Computed values

Task: estimate the DFT (r2SCAN) result for hexagonal Ru1 Si1 Ta1 (P6̄2m, hexagonal).
Answer: mean Bader basin volume (Ta) 13.6 Å³, mean Bader basin volume (Ru) 16.7 Å³ and mean Bader basin volume (Si) 13.4 Å³

Task: estimate the DFT (r2SCAN) result for hexagonal GdCl₃.
Answer: effective density of valence states at 300 K 3.1e+20 per cm³, distance to the next valence band of its spin 0.00 eV and distance to the valence top of the other spin 0.00 eV

Task: estimate the DFT (r2SCAN) result for trigonal Ba1 Ir1 O8 V2 (P3̄, trigonal).
Answer: mean spins with what they induce (Ir) 1 μB

Task: estimate the DFT (r2SCAN) result for cubic Ba1 Sn2 (Fd3̄m, cubic).
Answer: absorption of a small sphere in water (400 to 700 nm) 22 μm²/μm³ and absorption of a small sphere in water (700 to 1350 nm) 3.7 μm²/μm³

Q: What does r2SCAN shifted to the HSE06 gap give for orthorhombic Ba4 In1 O8 Re1 (Cmmm, orthorhombic)?
A: The refractive index at long wavelengths is 2.07, the electronic permittivity is 4.28, the refractive index at 589 nm is 2.11, the birefringence at long wavelengths is 0.054, the birefringence at 589 nm is 0.052 and the onset of direct absorption at 1 per μm is 1.58 eV.

Q: What does DFT (r2SCAN) give for SrSnO3 (P21/c)?
A: The electron density of states mass is 0.35 m_e, the effective density of conduction states at 300 K is 5.2e+18 per cm³, the distance to the next conduction band is 2.37 eV, the hole mass is 4.1 m_e, the hole density of states mass is 6.2 m_e and the effective density of valence states at 300 K is 3.9e+20 per cm³.

Q: What does DFT (r2SCAN) give for Na2AuZn3 (R-3m)?
A: The reflectance (450 nm) is 78 %, the reflectance (550 nm) is 78 %, the reflectance (633 nm) is 79 % and the reflectance (650 nm) is 79 %.

Task: estimate the r2SCAN+rVV10 result for monoclinic C₆H₇AgN₂O₂S (P2₁/c, monoclinic).
Answer: energy of formation -0.19 eV/atom